Simulation summary

PBEsol + Landauer transport predicts that H at a symmetric tilt GB (Σ11, GB plane (332), rotation axis [1-10]) in Mo (bcc) (interstitial, 1.07 solute atoms per nm²) (remark: the same calculation in r2SCAN missed its lab check on pure metals' clean boundaries; may not be converged) has a specific resistance added to the clean boundary's of -0.001 fΩ m², a specific resistance of 0.885 fΩ m², a mean electron reflection probability of 52.5 % and a Landauer conductance per area of 0.5928 ×10¹⁵ S/m².
PBEsol + Landauer transport gives a CsCl-type NiAl bicrystal with Si-for-Ni substitution at its Σ5 (310)[001] symmetric tilt boundary (3.86 solute atoms per nm²) (remark: the same calculation in r2SCAN missed its lab check on pure metals' clean boundaries; the solute changed the boundary's structure; may not be converged) a specific resistance added to the clean boundary's of 0.576 fΩ m², a specific resistance of 1.13 fΩ m², a mean electron reflection probability of 53.2 % and a Landauer conductance per area of 0.4704 ×10¹⁵ S/m².
PBEsol + Landauer transport predicts that Ti at the (10-13)[1-210] symmetric tilt boundary in hexagonal close-packed Ru (substituting for Ru, 4.5 solute atoms per nm²) (remark: the same calculation in r2SCAN missed its lab check on pure metals' clean boundaries; may not be converged) has a specific resistance added to the clean boundary's of 0.187 fΩ m², a specific resistance of 0.507 fΩ m², a mean electron reflection probability of 47.0 % and a Landauer conductance per area of 0.9268 ×10¹⁵ S/m².
LAK + Landauer transport gives interstitial O at the (112)[1-10] symmetric tilt grain boundary in C11b MoSi2 (2.44 solute atoms per nm²) (remark: the same calculation in r2SCAN missed its lab check on pure metals' clean boundaries; may not be converged; sensitive to the cell, as the crystal has few channels) a specific resistance added to the clean boundary's of 3.7 fΩ m², a specific resistance of 20.0 fΩ m², a mean electron reflection probability of 70.0 % and a Landauer conductance per area of 0.03493 ×10¹⁵ S/m².
r2SCAN + Landauer transport predicts that Sn at the Σ5 (310)[001] symmetric tilt grain boundary in fcc Rh (substituting for Rh, 4.38 solute atoms per nm²) (remark: this method missed its lab check on pure metals' clean boundaries; the solute changed the boundary's structure; may not be converged) has a specific resistance added to the clean boundary's of 0.108 fΩ m², a specific resistance of 0.632 fΩ m², a mean electron reflection probability of 59.9 % and a Landauer conductance per area of 0.9477 ×10¹⁵ S/m².
LAK + Landauer transport predicts that Sn substituting for Cu at the (101)[010] symmetric tilt grain boundary in θ-CuAl2 (4.34 solute atoms per nm²) (remark: the same calculation in r2SCAN missed its lab check on pure metals' clean boundaries; a lower structure of the clean boundary exists; the solute changed the boundary's structure; may not be converged) has a specific resistance added to the clean boundary's of 0.378 fΩ m², a specific resistance of 1.05 fΩ m², a mean electron reflection probability of 50.2 % and a Landauer conductance per area of 0.4762 ×10¹⁵ S/m².
r2SCAN + Landauer transport predicts that the Σ3 (112) symmetric tilt grain boundary about the [1-10] axis in CsCl-type RuAl, with Cu substituting for Ru (2.29 solute atoms per nm²) (remark: this method missed its lab check on pure metals' clean boundaries; may not be converged) has a specific resistance added to the clean boundary's of 0.301 fΩ m², a specific resistance of 0.957 fΩ m², a mean electron reflection probability of 56.7 % and a Landauer conductance per area of 0.5923 ×10¹⁵ S/m².
LAK + Landauer transport gives fcc Ir Σ5 (210)[001] symmetric tilt grain boundary with Ru segregant (substituting for Ir, 3.03 solute atoms per nm²) (remark: the same calculation in r2SCAN missed its lab check on pure metals' clean boundaries; the solute hardly binds there; the solute's site lies off the boundary plane; may not be converged) a specific resistance added to the clean boundary's of 0.067 fΩ m², a specific resistance of 0.552 fΩ m², a mean electron reflection probability of 52.7 % and a Landauer conductance per area of 0.9551 ×10¹⁵ S/m².
PBEsol + Landauer transport gives S substituting for Sc at the Σ11 (113)[1-10] symmetric tilt grain boundary in L12 Al3Sc (1.81 solute atoms per nm²) (remark: the same calculation in r2SCAN missed its lab check on pure metals' clean boundaries; may not be converged) a specific resistance added to the clean boundary's of 0.17 fΩ m², a specific resistance of 1.88 fΩ m², a mean electron reflection probability of 52.0 % and a Landauer conductance per area of 0.2760 ×10¹⁵ S/m².
PBEsol + Landauer transport predicts that Al at the Σ11 (113)[1-10] symmetric tilt grain boundary in fcc Cu (substituting for Cu, 4.72 solute atoms per nm²) (remark: the same calculation in r2SCAN missed its lab check on pure metals' clean boundaries; may not be converged) has a specific resistance added to the clean boundary's of 0.0936 fΩ m², a specific resistance of 0.159 fΩ m², a mean electron reflection probability of 15.3 % and a Landauer conductance per area of 0.9628 ×10¹⁵ S/m².
PBEsol + Landauer transport gives the Al-substituted (Ir site) asymmetric 52.2° Σ75 (3 -4 0)/(2 -11 10) boundary in IrAl (CsCl type) (lowest arrangement found, 2.98 antisite atoms per nm²) (remark: the same calculation in r2SCAN missed its lab check on pure metals' clean boundaries; includes any change in the boundary's own structure; a lower structure may exist; may not be converged) a specific resistance added to the clean boundary's of -0.31 fΩ m².
r2SCAN + Landauer transport predicts that substitutional Al (Ni site) at the (101) twin boundary of NiSi in the MnP structure (0.99 solute atoms per nm²) (remark: this method missed its lab check on pure metals' clean boundaries; a lower structure may exist; may not be converged) has a specific resistance added to the clean boundary's of -0.18 fΩ m², a specific resistance of 1.49 fΩ m², a mean electron reflection probability of 48.2 % and a Landauer conductance per area of 0.3230 ×10¹⁵ S/m².